r2SCAN predicts that Pb$_2$Rb$_2$STe$_2$ (C2/m, no. 12) has an electron effective mass m* of 0.61 m_e.
HSE06 predicts that Sn$_2$Cs$_2$O$_3$ (R$\bar{3}$m, no. 166) has a theoretical E$_g$ of 1.7 eV.
r2SCAN predicts that Zn$_2$LaMg$_2$ (I4/mmm, no. 139) (-2% biaxial strain in the (110) plane) has a mean density of states in a window of roughly ±0.2 eV centred on E$_F$ of 0.797 states/eV per atom, a strain energy E$_s$ of 5.886 meV per atom and an average in-plane stress (tensile positive) of -2.104 GPa.
mBEEF predicts that La2NiAg (R3m) has a theoretical E$_g$ of 0.0 eV.
optPBE-vdW gives Fe$_5$Hf (F$\bar{4}$3m, no. 216) (at 7.5 GPa) a mean density of states in a window of roughly ±0.2 eV centred on E$_F$ of 0.939 states/eV per atom, a spin polarisation in the vicinity of the Fermi level of -25.03 % and a highest spin magnetic moment among all atomic sites of 2.745 μB.
GFN1-xTB (tight binding) gives Ag$_2$BeI$_3$Br (Cm, no. 8) a hole conductivity effective mass (directional harmonic mean) of 0.944 m_e, an isotropic shear modulus μ (Hill approximation) of 6.54 GPa, a Young's modulus (Voigt–Reuss–Hill average) of 17.58 GPa, a maximum zone-centre vibrational frequency of the computational cell of 530.9 cm^-1, an energy relative to the composition-weighted average of BeAg$_2$I$_4$ and BeAg$_2$Br$_4$ in their I$\bar{4}$2m forms of -4.363 meV per atom and a Hill-averaged Poisson ratio of 0.344.
MACE-MPA-0 (machine-learned potential) gives Mg$_2$Be$_2$Se$_3$Te (R3m, no. 160) (-2% uniaxial strain along [1-100]) a strain energy E$_s$ of 1.658 meV per atom and an axial stress under uniaxial loading (tensile positive) of -1.131 GPa.
PBEsol gives V2Ni3 (I4/mmm) (on the lattice of V2Pd3) (remark: without LO-TO splitting) a highest phonon wavenumber at q = 0 (without LO–TO splitting) of 187 cm^-1.
PBEsol predicts that AlIn$_2$NAs$_2$ (P3m1, no. 156) has a volume of 22 Å^3/atom.
PBEsol predicts that ZnGaZr$_6$ (P$\bar{6}$m2, no. 187) (remark: doubtful) has a ρ$_{ab}$ (phonon-limited, 300 K) of 116.3 uOhm cm, a 300 K lattice-scattering resistivity along c of 133.4 uOhm cm, an e-ph coupling constant of 0.789 and a mean free path of electrons at 300 K of 1.456 nm.
LAK gives Cd5S3Te2 (I-4m2) (remark: doubtful: it includes the strain energy of another functional's geometry) an E$_f$ of -0.8 eV per atom.
vdW-DF-cx predicts that SrFe2SiP (I4mm) (on the lattice of CaFe2SiP) has a theoretical E$_g$ of 0.0 eV.
PET-OMAD-S (machine-learned potential) predicts that Tl$_2$AgNaS$_2$Se$_2$ (C2, no. 5) has a Debye temperature from elastic constants of 152.4 K.
r2SCAN gives InCuMg$_2$S$_4$ (I$\bar{4}$2m, no. 121) a volume of 22 Å^3/atom.
r2SCAN predicts that AlCu$_4$Mg (F$\bar{4}$3m, no. 216) (on the lattice of MgCu4In) (remark: without LO-TO splitting) has a highest phonon wavenumber at q = 0 (without LO–TO splitting) of 307 cm^-1.
r2SCAN+rVV10 predicts that RhZrZn (P4/nmm, no. 129) has a volume of 16 Å^3/atom.
r2SCAN gives LiCaBi (P63mc) a κ$_l$,avg (300 K) of 6.341 W/m·K, a κ$_L$ (⊥ c, 300 K) of 7.056 W/m·K, a lattice thermal conductivity in the c direction at 300 K of 4.912 W/m·K and a Tr(κ$_L$)/3 at 300 K with zero isotopic mass variance of 6.389 W/m·K.
PET-OMAD-S (machine-learned potential) predicts that TiMgNa$_2$Te$_4$ (P2/m, no. 10) has an E$_f$ of -0.8 eV per atom.
HSE06 gives Co$_3$RhRu$_2$Ta$_2$ (C2/m, no. 12) a mean density of states in a window of roughly ±0.2 eV centred on E$_F$ of 0.501 states/eV per atom, an isotropic shear modulus μ (Hill approximation) of 154.3 GPa, a Young's modulus (Voigt–Reuss–Hill average) of 392.5 GPa, a Hill-averaged Poisson ratio of 0.272, a longitudinal wave velocity of the polycrystalline aggregate of 6.064 km s⁻¹ and a v$_t$ (polycrystal) of 3.395 km s⁻¹.
PET-OMat-S (machine-learned potential) predicts that In$_2$CuPd (P4/mmm, no. 123) has an E$_f$ of -0.2 eV per atom.
r2SCAN+rVV10 predicts that RbCsSe (P4/nmm, no. 129) (remark: doubtful: it includes the strain energy of another functional's geometry) has an E$_f$ of -1.3 eV per atom.
PBEsol gives Zr$_2$HfBa$_3$O$_9$ (P$\bar{3}$m1, no. 164) a bulk modulus of 165 GPa.
PBEsol gives NaAuP2 (Cm) an isotropic shear modulus μ (Hill approximation) of 15.47 GPa, a Young's modulus (Voigt–Reuss–Hill average) of 40.46 GPa, a Hill-averaged Poisson ratio of 0.307, a longitudinal wave velocity of the polycrystalline aggregate of 3.280 km s⁻¹, a v$_t$ (polycrystal) of 1.729 km s⁻¹ and a Debye temperature from elastic constants of 203.5 K.
r2SCAN predicts that Zn$_4$BeSeTe$_4$ (Imm2, no. 44) (+0.75% biaxial strain in the (001) plane) has a strain energy E$_s$ of 0.696 meV per atom and an average in-plane stress (tensile positive) of 0.562 GPa.
PBEsol gives Cd$_2$Y (P6/mmm, no. 191) a mean density of states in a window of roughly ±0.2 eV centred on E$_F$ of 0.710 states/eV per atom, a Fermi-surface average of v$_F$ of 5.298 10⁵ m/s, an unscreened plasma energy averaged over polarisation directions of 5.212 eV, an ab-plane unscreened plasma frequency of 4.545 eV, a ħω_p,c of 6.338 eV and a ρ × λ (directional average) of 11.20 10⁻¹⁶ Ω m².
r2SCAN predicts that Zn$_6$MoZr (P4/mmm, no. 123) has a mean density of states in a window of roughly ±0.2 eV centred on E$_F$ of 0.614 states/eV per atom.
PBEsol predicts that SnAgRh$_2$ (Fm$\bar{3}$m, no. 225) has a Debye temperature from elastic constants of 313.2 K.
HSE06+D3 predicts that montroydite (HgO) (-1% biaxial strain in the (001) plane) has a theoretical E$_g$^dir of 3.040 eV, a strain energy E$_s$ of 0.883 meV per atom and an average in-plane stress (tensile positive) of -0.764 GPa.
PET-OMAD-S (machine-learned potential) predicts that GaSr$_2$Ba (P4mm, no. 99) has a C$_{44}$ of 11.94 GPa, a Hill-averaged Poisson ratio of 0.214, a longitudinal wave velocity of the polycrystalline aggregate of 2.810 km s⁻¹, a v$_t$ (polycrystal) of 1.696 km s⁻¹ and a Debye temperature from elastic constants of 161.6 K.
r2SCAN gives SrBa$_3$C$_8$ (C2, no. 5) an electron effective mass m* of 0.55 m_e.
Stillinger-Weber (force field) predicts that ZnHgCd$_2$Te$_4$ (P$\bar{4}$m2, no. 115) has an isotropic shear modulus μ (Hill approximation) of 18.33 GPa, a Young's modulus (Voigt–Reuss–Hill average) of 48.43 GPa, a C$_{11}$ of 74.54 GPa, a C$_{12}$ of 27.27 GPa, a C$_{13}$ of 34.66 GPa and a C$_{33}$ of 63.18 GPa.
PBE0 gives GaAl$_2$InSb$_4$ (I$\bar{4}$, no. 82) a theoretical E$_g$ of 1.8 eV.